First-principles data

* Fe2P-type Pt2Ge, at the r2SCAN equilibrium geometry: LAK mean Fermi velocity v_F 7.87 ×10⁵ m/s
* gas-phase dissociative electron attachment e⁻ + HfCp2Cl → HfCp2 + Cl⁻: r2SCAN-D4//ωB97X-D3(BJ) (remark: not checked against measurements; a ground state's spin is unsure) minimum energy thermochemically required for the reaction at 0 K 1.85 eV
* Mo(NH3)I adsorbed on Mo/N-terminated β-Mo2N(001): rev-vdW-DF2 shortest adsorbate-surface Mo-Mo bond length 2.46 Å, nearest surface Mo distance from adsorbate I 2.84 Å, Mo–I bond length in the adsorbate 2.90 Å, Mo–N bond length in the adsorbate 2.25 Å, N–H bond length in the adsorbate 1.02 Å
* removal of one chlorine atom from an isolated LaFCl2 molecule to leave LaFCl: ωB97M-V//ωB97X-D3(BJ) (remark: not checked against measurements) bond dissociation energy at 0 K 5.41 eV
* amorphous Al2O3 with 7.2 OH per nm², isopropoxodimethylaluminium adsorbed on a full inhibitor layer of bis(dimethylamino)dimethylsilane (bound by SiMe2(NMe2)2 + H* → SiC4H12N* + C2H7N; 1.8 per nm²), 1.11 nm² cell: ωB97M-V//r2SCAN+rVV10 (remark: not checked against measurements; one patch of a glass that a learned potential made; the slab has a lower form) non-dissociative adsorption energy (negative if bound) -1.97 eV
* gaseous WF, name: tungsten monofluoride: binary-encounter-Bethe (BEB) theory on Hartree-Fock orbitals with an ωB97M-V threshold (remark: not checked against measurements; its ionization threshold is unsure; Hartree-Fock's electronic state may differ from DFT's) electron-impact TICS at 10 eV 0.336 Å², electron-impact TICS at 12 eV 1.07 Å², electron-impact TICS at 15 eV 2.03 Å², electron-impact TICS at 20 eV 3.43 Å², electron-impact TICS at 30 eV 5.18 Å², electron-impact TICS at 50 eV 6.38 Å²
* a-InGaZnO4 (low density, 5.53 g/cc), O atom (neighbours Ga at 1.88 Å (which has 4 O), Zn at 2.00 Å (4 O), In at 2.15 Å (6 O); 3.93 Å from the defect) at an O vacancy holding two H (charge 0; as two H on metals; the missing O was bonded to 1 Ga and 2 Zn; nearest metals Zn at 1.7 Å, Ga at 2.2 Å, Zn at 2.6 Å, Zn at 3.3 Å and Ga at 3.7 Å): LAK ΔSCF on r2SCAN geometries (remark: not checked against measurements; a learned potential made the glass; includes a lasting rearrangement of the glass) ΔE_B(O 1s) with respect to the pristine-film O average -0.48 eV
* gas-phase dissociative ionization e⁻ + tBuCOOH → (CH3)3CCO⁺ + OH + 2 e⁻, parent molecule: pivalic acid: CCSD(T)//ωB97X-D3(BJ) minimum energy thermochemically required for the reaction at 0 K 11.03 eV